First-principles data

Formula & Case & Method & Remark & Result \\
\hline
bare RuAl(110) & surface Ru atom (bonded to 6 Al and 4 Ru, and to F of the adsorbate; level with the adsorbate-free surface's top heavy atom; one of 2 alike) beside reacted MoF6 (split into F5Mo (on Al and Ru) and F (on Al and Ru)), coverage 1.00 per nm² & PBEsol ΔSCF on r2SCAN+rVV10 geometries & its lab check passed, but had no case like this; its calibration, in a metal, may not carry over; other products may be lower & core-level Ru 3d5/2 binding energy (from the Fermi level, calibrated to one measured line) 278.56 eV \\
uncovered (0001) face of ruthenium & surface Ru atom (bonded to 9 Ru, and to Pt of the adsorbate; level with the adsorbate-free surface's top heavy atom; one of 3 alike) beside reacted Pt(MeCp)Me3 (split into C2H6Pt (on Ru), C6H7 (on Ru) and CH3 (on Ru)), adsorbed at a surface density of 0.99 × 10¹⁴ per cm² & RPBE ΔSCF on r2SCAN+rVV10 geometries & its lab check passed, but had no case like this; other products may be lower & core-level Ru 3d5/2 binding energy (from the Fermi level, calibrated to one measured line) 279.81 eV; core-level Ru 3d5/2 binding-energy shift (relative to the substrate's own line) -0.19 eV \\